Calculated properties

crystal, space group, case, theory, remark, result
InFeB2O6, "R-3, #148", "aluminum incorporated on the indium sublattice, sublattice concentration 1/4", r²SCAN, not the ground state, energy of substitution -2.8 eV
beta-Cr2N, P-31m, "B substituting for N (site 1 of 2), 16.7% B", PBEsol, -, N(E) within ~0.4 eV of E_F 1.082 states/eV per atom
Zr3Mn2Zn, P4/mmm, "(110) surface, 9.0 Å film", LDA, -, electron work function 4.4 eV
beta-Co2As2O7 (110) surface, "C2/m, #12", t_film = 5.0 Å, HSE06, -, theoretical VBM–CBM gap 3.8 eV